Simulation summary

Compound & System & Theory & Remark & EDW (shear wall, FK model) [eV/nm] & Tensile domain-wall energy per unit length in the FK model [eV/nm] & Domain wall (DW) width (tensile type, Frenkel-Kontorova estimate) [nm] \\
\hline
a parallel bilayer of WS2 sliding from AbA BcB to AbA CaC stacking & under a vertical pressure of 4 GPa, sites lettered from the bottom, anions in capitals & r2SCAN+rVV10 & not checked against measurements & 1.509 & 2.419 & 4.57 \\
antiparallel SnS2 bilayer undergoing an interlayer translation from the AbC AcB to the AbC BaC registry & under a vertical pressure of 8 GPa, sites lettered from the bottom, anions in capitals & optB86b-vdW & not checked against measurements; sensitive to the choice of valence shells & 1.610 & 2.609 & 2.56 \\
a parallel bilayer of WSe2 sliding from AbA BcB to AbA CaC stacking & under a vertical pressure of 2 GPa, sites lettered from the bottom, anions in capitals & LDA & not checked against measurements & 1.411 & 2.197 & 4.48 \\
parallel-aligned MoS2 bilayer undergoing in-plane interlayer translation from AbA BcB to AbA CaC registry & under a vertical pressure of 4 GPa, sites lettered from the bottom, anions in capitals & r2SCAN+rVV10 & not checked against measurements & 1.433 & 2.339 & 4.28 \\
R-stacked bilayer H-MoTe2 along the AbA BcB → AbA CaC sliding path & at +1% biaxial strain, sites lettered from the bottom, anions in capitals & LDA & not checked against measurements & 1.040 & 1.661 & 4.62 \\
α-In2Se3 bilayer whose upper layer (4-fold side up) shifts laterally from BaCcB to CbAaC over an AbBcA lower layer (4-fold side down) & at -1% biaxial strain, sites lettered from the bottom, anions in capitals & r2SCAN+rVV10 & not checked against measurements; a layer's own planes slip at some shifts, so it may keep its form only by symmetry & 0.685 & 1.272 & 6.70 \\
antiparallel SnSe2 bilayer undergoing an interlayer translation from the AbC AcB to the AbC BaC registry & at +2% biaxial strain, sites lettered from the bottom, anions in capitals & r2SCAN+rVV10 & not checked against measurements & 0.758 & 1.219 & 5.18 \\
antiparallel HfSe2 bilayer undergoing an interlayer translation from the AbC AcB to the AbC BaC registry & at -4% biaxial strain, sites lettered from the bottom, anions in capitals & rev-vdW-DF2 & not checked against measurements; rough, as the gap is nearly or fully closed; sensitive to the choice of valence shells & 0.623 & 1.026 & 7.16 \\
an antiparallel bilayer of PtS2 sliding from AbC AcB to AbC BaC stacking & at -2% biaxial strain, sites lettered from the bottom, anions in capitals & r2SCAN+rVV10 & not checked against measurements & 0.852 & 1.455 & 5.79 \\
parallel-aligned MoSe2 bilayer undergoing in-plane interlayer translation from AbA BcB to AbA CaC registry & at -1% biaxial strain, sites lettered from the bottom, anions in capitals & optB86b-vdW & not checked against measurements; sensitive to the choice of valence shells & 0.923 & 1.470 & 6.32 \\
antiparallel ZrSe2 bilayer undergoing an interlayer translation from the AbC AcB to the AbC BaC registry & under a vertical pressure of 1 GPa, sites lettered from the bottom, anions in capitals & rev-vdW-DF2 & not checked against measurements; sensitive to the choice of valence shells & 0.746 & 1.170 & 5.65 \\
a parallel bilayer of InSe sliding from AbbA BccB to AbbA CaaC stacking & sites lettered from the bottom, anions in capitals & optB86b-vdW & not checked against measurements; sensitive to the choice of valence shells & 0.641 & 1.063 & 5.57 \\
parallel-oriented BN bilayer during a lateral shift of its top layer from Ab Bc to Ab Ca stacking & at -4% biaxial strain, sites lettered from the bottom, anions in capitals & r2SCAN+rVV10 & not checked against measurements & 0.729 & 1.249 & 12.32 \\
parallel-stacked bilayer GaSe switched from AbbA BccB to AbbA CaaC by interlayer sliding & sites lettered from the bottom, anions in capitals & LDA & not checked against measurements & 0.703 & 1.137 & 6.85 \\
antiparallel PtSe2 bilayer undergoing an interlayer translation from the AbC AcB to the AbC BaC registry & under a vertical pressure of 1 GPa, sites lettered from the bottom, anions in capitals & r2SCAN+rVV10 & not checked against measurements & 1.055 & 1.758 & 4.39 \\
an antiparallel bilayer of HfS2 sliding from AbC AcB to AbC BaC stacking & under a vertical pressure of 4 GPa, sites lettered from the bottom, anions in capitals & optB86b-vdW & not checked against measurements; sensitive to the choice of valence shells & 1.101 & 1.715 & 4.43 \\